DFT results

According to r2SCAN and r2SCAN+rVV10, trigonal ordered ZnTe$_{0.5}$Se$_{0.5}$ [P3m1] (remark: signs depend on the cell's orientation) has an electronic contribution to the Pockels coefficient r$_{33}$ of 3.70 pm/V, an electronic contribution to the Pockels coefficient r$_{13}$ of -0.90 pm/V, an electronic contribution to the Pockels coefficient r$_{51}$ of -0.87 pm/V and an electronic contribution to the Pockels coefficient r$_{22}$ of 0.84 pm/V.